DFT results

DFT (r2SCAN) run on monoclinic Sb3O4Cl [P2/c] finished: zz component of the Cl electric-field-gradient tensor in its principal axis system = -3.76 ×10²¹ V/m², asymmetry parameter of the electric field gradient at Cl = 0.28, absolute value of eQV_zz/h at the chlorine nucleus = 7.42 MHz, highest nuclear quadrupole resonance frequency of chlorine = 3.76 MHz
DFT (r2SCAN) run on orthorhombic Al11Hf4Si [Pmmm] finished: Bader partial charge averaged over Hf sites = 0.76 e, Bader partial charge averaged over Al sites = -0.13 e, Bader partial charge averaged over Si sites = -1.62 e
r2SCAN+rVV10 run on trigonal Rh3SBr7 [P3m1] finished: mn* parallel to the (001) plane = 1.0 m0, electron effective mass along c = 1.6 m0
r2SCAN+rVV10 run on monoclinic SrSbAs [P21/m], recoil-free γ-ray resonance absorption by antimony-121 finished: antimony isomer shift referenced to InSb = -1.21 mm/s, Sb quadrupole coupling constant = 17.35 mm/s, zz component of the Sb electric-field-gradient tensor in its principal axis system = -39.6 ×10²¹ V/m², asymmetry parameter of the electric field gradient at Sb = 0.12
r2SCAN+rVV10 run on orthorhombic AgAcSrS3 [Cmcm] finished: formation energy from the elements = -1.9 eV/atom
r2SCAN+U run on Rb2NiF6 [Fm-3m] finished: Bader partial charge averaged over Rb sites = 0.92 e, Bader partial charge averaged over Ni sites = 1.86 e, Bader partial charge averaged over F sites = -0.62 e
DFT (r2SCAN) run on hexagonal Al3Cu2IrSc3 [P-62m] finished: real permittivity ε′ at 633 nm = -1.2, imaginary part of the dielectric function at 633 nm = 17
DFT (r2SCAN) run on tetragonal Al2YGe [P4/mmm] finished: optical absorption per unit volume of a small spherical particle in water between 400 and 700 nm = 11 μm²/μm³, optical absorption per unit volume of a small spherical particle in water between 700 and 1350 nm = 3.7 μm²/μm³
r2SCAN shifted to the HSE06 gap run on orthorhombic CuLaSrS3 [Cmcm] finished: a-axis refractive index at 589 nm = 2.57, refractive index along the b axis at 589 nm = 2.47, c-axis refractive index at 589 nm = 2.57
DFT (r2SCAN) run on YOsB2 [Pnma] finished: Bader partial charge averaged over Y sites = 1.68 e, Bader partial charge averaged over Os sites = -0.58 e, Bader partial charge averaged over B sites = -0.55 e
DFT (r2SCAN) run on orthorhombic BiAu5Pd6 [Immm] finished: imaginary part of the interband dielectric function at 3 eV = 11, imaginary part of the interband dielectric function at 5 eV = 6.0
r2SCAN+U run on cubic CuCeFr2Cl6 [Fm-3m] finished: magnitude of the Ce spin magnetic moment with spin-orbit coupling = 0.99 Bohr magnetons, total spin moment M_spin with spin–orbit coupling (SOC) = 0.99 μB per formula unit
r2SCAN+rVV10 shifted to the HSE06 gap run on tetragonal Rb2TeBr6 finished: ordinary refractive index at 589 nm = 2.41, c-axis refractive index at 589 nm = 2.40
DFT (r2SCAN) run on rhombohedral Li2NaSbCl6 [R3] finished: Bader partial charge averaged over Na sites = 0.89 e, Bader partial charge averaged over Li sites = 0.92 e, Bader partial charge averaged over Sb sites = 1.72 e, Bader partial charge averaged over Cl sites = -0.74 e
DFT (r2SCAN) run on monoclinic Ni3CoMn4Ge4 [Pm] finished: elastic constant C44 = 56.6 GPa, elastic constant C55 = 55.1 GPa, elastic constant C66 = 65.8 GPa, elastic constant C15 = -0.1 GPa, elastic constant C25 = 6.0 GPa, elastic constant C35 = 1.0 GPa
DFT (r2SCAN) run on tetragonal In3Pt12Ge [P4/mmm] finished: DOS at the Fermi level (SOC included) = 0.53 per eV per atom